CoHf6P2 [P31m, no. 157], Ta_Hf (14-fold site), 1 out of 18
functional: DFT-HSE06
substitution energy: 0.1 eV

B4PAs2Sb [Pmm2], neutral P vacancy, 32-atom cell
functional: vdW-DF-cx
theoretical gap between filled and empty levels: 0.000 eV